Compound & Case & Method & Bond length I-C [Å] & Bond length I-Zr (to the surface) [Å] & Height above the adsorbate-free surface's top heavy atom [Å] \\
\hline
hydroxylated monoclinic ZrO$_2$(-111) surface (4.5 bridging OH/nm²) & I atom (bonded to C, and to Zr of the surface) of intact adsorbed EtI, coverage 0.75 per nm² & r2SCAN+rVV10 & 2.17 & 3.24 & 1.6 \\